Simulation summary

* monoclinic Hf2SnSe5Te (Cm), 2D slab, 1-layer: MS-PBEl (remark: doubtful) VBM depth below vacuum 5.36 eV
* tetragonal ZrAu2 (I4/mmm), (100) surface plane, 8.9 Å thick: LDA (remark: doubtful: it includes the strain energy of another functional's geometry) surface formation energy 2.08 J m⁻²
* monoclinic YAuBi2 (C2/m), Pt incorporated on the Au sublattice, 1/8 substitution: HSE06 mean density of states in a window of roughly ±0.4 eV centred on E_F 0.348 states/eV per atom
* TiPtPdAu (I-4m2), (100) surface, 7.9 Å film: HSE06 (remark: doubtful: it includes the strain energy of another functional's geometry) surface formation energy 2.02 J m⁻²
* orthorhombic ordered Cd0.75Zn0.25Te (Pmc21), (010) surface plane, 15.6 Å thick: r2SCAN+rVV10 VBM depth below vacuum 5.46 eV
* OsTlO3 (R-3): PBEsol (remark: doubtful: the gap is so narrow that the bands may be crossed or inverted) calculated E_gap 0.11 eV
* LaIrSbO6 (P312): LDA mean density of states in a window of roughly ±0.4 eV centred on E_F 0.525 states/eV per atom, DOS spin polarization near E_F -31.57 %, maximum site-projected spin moment 0.635 μ_B
* Mo2S2SeTe, Br incorporated on the Se sublattice in a sheet, 1/6 substitution: r2SCAN (remark: doubtful) VBM depth below vacuum 4.08 eV
* CsSrBr3 (R3c), (11-20) surface, 12.5 Å film: HSEsol VBM depth below vacuum 7.35 eV
* tetragonal Cu2ZnSnS4 (I-42m), Hg incorporated on the Zn sublattice, 1/4 substitution: r2SCAN lattice parameter a 5.447 Å, c-axis length 10.88 Å, average distance from the dopant site to its 4 nearest neighbors 2.543 Å, relative change in volume per atom 1.911 %
* rhombohedral MnHgTe2 (R-3m): HSEsol maximum site-projected spin moment 4.004 μ_B
* orthorhombic W2TiMoTe8 (Pmm2), neutral W monovacancy (site 1 of 2), 24-atom supercell, referenced to the pure elements: r2SCAN+rVV10 E_form 2.65 eV